{"compound": "monoclinic Ti₃TaMn₄", "space_group": "#12", "method": "HSE06", "calculated band gap [eV]": 0.0}